When an interstitial Se atom in HfTa<sub>2</sub>N (space group P4/nmm) is calculated with r2SCAN meta-GGA (remark: with one N atom pushed out of its site, with the framework broken), the binding energy of one added Se atom is -0.85 eV.